Simulation summary

| Compound | Space group | Method | Calculated E_g^dir [eV] |
|---|---|---|---|
| BaMgTe₂ | Cmcm | DD-RSH-CAM | 2.755 |